r²SCAN predicts that SiTe2Zr6 (space group P-62m) has an energy of formation of -0.74 eV per atom.